First-principles data

r2SCAN with half a core hole gives an O atom (of a hydroxyl; neighbours Zn at 2.00 Å (which has 4 O), In at 2.16 Å (5 O), In at 2.60 Å (6 O); H at 0.977 Å; 0.98 Å from the defect) at interstitial H (charge +1; as a hydroxyl; nearest metals Zn at 2.3 Å, In at 2.5 Å, Zn at 2.8 Å, In at 2.9 Å and Zn at 3.1 Å) in a-InGaZnO4 cooled at a rate of 270 × 10¹² K/s (remark: such values missed their lab check; a learned potential made the glass) a shift of the onset of the O K-edge absorption (relative to the same atom without the defect) of 2.16 eV and a shift of the centroid of the O K-edge absorption (relative to the same atom without the defect) of 1.36 eV.